Formula, System, Functional, Remark, Result
(101)-oriented alpha-cristobalite SiO2 with a silanol number of 4.9 OH/nm2 (all single silanols), "reaction OH* + tBuOH → OtBu* + H2O (surface group's replacement), 1.63 nm² surface cell", HSE06-D3(BJ)//r²SCAN+rVV10, not checked against measurements, activation energy E_a measured from the adsorbed state 1.60 eV; transition-state energy relative to the separated reactants 0.66 eV; ΔE‡_rev (adsorbed products → TS) 1.43 eV
"H-Ge(100) surface (2×1, 1 H on each dimer atom)", "etch step (*Ge)2(*GeH)GeF + HCl(g) → (*Ge)2GeClF + *GeH2 (HCl breaking the Ge-Ge dimer bond), 1.28 nm² supercell", r²SCAN+rVV10, this method missed its lab check on barriers, E_a (from the adsorbed state) 1.47 eV